DFT results

amorphous SiO2 with 4.1 OH per nm², reaction [C4H9O3P]H* + Mo(NtBu)2(NMe2)2 → [C4H9O3P]Mo(NtBu)2(NMe2)* + HNMe2 (Mo(NtBu)2(NMe2)2 = bis(tert-butylimido)bis(dimethylamido)molybdenum) at a full inhibitor layer of butylphosphonic acid (bound by BuPO3H2 + OH* → PC4H10O3* + H2O; 3.4 per nm²), 1.45 nm² cell, gas at 10 Pa by transition-state theory on optB88-vdW//r2SCAN+rVV10 (remark: not checked against measurements; from a constrained structure, not a true saddle; one patch of a glass that a learned potential made; the slab has a lower form; with estimated vibrations) => log k (base 10, k in s⁻¹) for the surface reaction from the adsorbed state at 250 °C 8.1, base-10 logarithm of the reactive sticking coefficient, 250 °C -0.5
amorphous Si3N4 with 4.3×10¹⁴ cm⁻² NH2 and 4.3×10¹⁴ cm⁻² NH, reaction [C2H3O2]* + RuCpEt(CO)2 → [C2H3O2]Ru(C5H5)Et(CO)* + CO (RuCpEt(CO)2 = dicarbonyl(cyclopentadienyl)(ethyl)ruthenium) at a full inhibitor layer of acetic acid (bound by AcOH + NH2* → C2H3O2* + NH3; 4.3 per nm²), at a gas pressure of 10 Pa, in a 1.16 nm² simulation cell by transition-state theory on optB88-vdW//r2SCAN+rVV10 (remark: not checked against measurements; from a constrained structure, not a true saddle; its edge-sharing tetrahedra may be unusually reactive; one patch of a glass that a learned potential made; the slab has a lower form; with estimated vibrations) => log k (base 10, k in s⁻¹) for the surface reaction from the adsorbed state at 250 °C -10.5
non-crystalline Al2O3 with 7.2 surface OH groups per square nanometer, reaction Mo(CO)6 → Mo(CO)5* + CO at a full inhibitor layer of acetylacetone (enol) (bound by Hacac + OH* → C5H7O2* + H2O; 3.6 per nm²), less one molecule per cell,, at a gas pressure of 10 Pa, in a 1.11 nm² simulation cell by transition-state theory on rev-vdW-DF2//r2SCAN+rVV10 (remark: not checked against measurements; one patch of a glass that a learned potential made; the slab has a lower form; with estimated vibrations) => log k (base 10, k in s⁻¹) for the surface reaction from the adsorbed state at 250 °C -4.1
bare ruthenium(0001), reaction [C6H17NSi2]H* + Ru(EtCp)2 → [C6H17NSi2]Ru(EtCp)* + EtCpH (Ru(EtCp)2 = bis(ethylcyclopentadienyl)ruthenium) at a full inhibitor layer of hexamethyldisilazane (bound by SiMe3(NHSiMe3) → Si2C6H18N* + ½ H2; 1.9 per nm²), at a gas pressure of 10 Pa, in a 1.57 nm² simulation cell by transition-state theory on rev-vdW-DF2//r2SCAN+rVV10 (remark: not checked against measurements; with estimated vibrations) => log k (base 10, k in s⁻¹) for the surface reaction from the adsorbed state at 250 °C -12.0
bare W(110), reaction Hf(MeCp)2Me(OMe) → Hf(MeCp)2(OMe)* + Me* (Hf(MeCp)2Me(OMe) = methoxo(methyl)bis(methylcyclopentadienyl)hafnium) at a full inhibitor layer of butanal (bound by butanal → C4H7O* + ½ H2; 4.0 per nm²), 1.48 nm² cell, gas at 10 Pa by transition-state theory on rev-vdW-DF2//r2SCAN+rVV10 (remark: not checked against measurements; an unconfirmed saddle; with estimated vibrations) => log k (base 10, k in s⁻¹) for the surface reaction from the adsorbed state at 250 °C -15.7
non-crystalline HfO2 with 6.7 surface OH groups per square nanometer, reaction Ru(tmm)(CO)3 → Ru(tmm)(CO)2* + CO (Ru(tmm)(CO)3 = tricarbonyl(trimethylenemethane)ruthenium) at a full inhibitor layer of acetylacetone (enol) (bound by Hacac + OH* → C5H7O2* + H2O; 3.3 per nm²), at a gas pressure of 10 Pa, in a 1.19 nm² simulation cell by transition-state theory on HSE06-D3(BJ)//r2SCAN+rVV10 (remark: not checked against measurements; from a constrained structure, not a true saddle; one patch of a glass that a learned potential made; with estimated vibrations) => log k (base 10, k in s⁻¹) for the surface reaction from the adsorbed state at 250 °C -28.0